Simulation summary

With r2SCAN, we obtain for Pt2NiTe6 in P-31m, trigonal a mean density of states in a window of roughly ±0.4 eV centred on E_F of 0.417 states/eV per atom. With MGGAC, we obtain for a Sn-for-Ga substitution (Sn_Ga) in niobium gallium carbide MAX phase (sublattice concentration 1/8) a mean density of states in a window of roughly ±0.4 eV centred on E_F of 0.388 states/eV per atom.